{"compound": "LaRh2CoGa4", "space_group": "R-3m, rhombohedral", "method": "HISS", "calculated E_gap [eV]": 0.00}
{"compound": "Ca5Au4Ge", "space_group": "P4/mmm", "system": "(101) surface, 10.4 Å film", "method": "HSEsol", "calculated E_gap [eV]": 0.00}
{"compound": "ScPd2Cu", "system": "film with its surfaces parallel to the (100) planes, t_film ≈ 10 Å, surface ∥ parent {110}_tet, Ag replacing the outermost Cu", "method": "HSE06", "calculated E_gap [eV]": 0.00}
{"compound": "La4As2TeS", "space_group": "Imma, orthorhombic", "method": "r2SCAN", "calculated E_gap [eV]": 0.00}
{"compound": "BaIrPtGa2", "space_group": "P4/nmm, tetragonal", "system": "(100) surface plane, film thickness 6.6 Å", "method": "r2SCAN", "calculated E_gap [eV]": 0.00}
{"compound": "MgCd2ZnS4", "space_group": "P-42m, tetragonal", "method": "LDA", "calculated E_gap [eV]": 1.49}
{"compound": "CrMn2C", "space_group": "Cmcm, orthorhombic", "system": "(110) surface plane, film thickness 5.1 Å", "method": "r2SCAN", "remark": "doubtful", "calculated E_gap [eV]": 0.00}
{"compound": "HfO2", "space_group": "Pmn21, orthorhombic", "system": "(100) surface plane, film thickness 8.5 Å", "observed": "bulk HfO2 (amorphous): band gap = 5.7 eV (electron energy loss spectroscopy)", "method": "HSE06", "calculated E_gap [eV]": 4.46}
{"compound": "Ru4SbAs3S4", "space_group": "P1", "method": "evGW@r2SCAN", "calculated E_gap [eV]": 1.50}
{"compound": "MgIr2Zn6", "space_group": "R-3m, rhombohedral", "system": "(11-20) surface plane, film thickness 3.6 Å", "method": "HSE06", "calculated E_gap [eV]": 0.00}
{"compound": "CeGa2", "space_group": "P6/mmm", "system": "(11-20) surface, 4.2 Å film", "observed": "bulk CeGa2 (AlB2 type, P6/mmm): band gap = 0 eV (a metal, no gap)", "method": "HSE06", "calculated E_gap [eV]": 0.00}
{"compound": "Ta3W2Mo", "space_group": "P4/mmm, tetragonal", "system": "(110) surface plane, film thickness 4.5 Å", "method": "PBEsol+DMFT", "calculated E_gap [eV]": 0.00}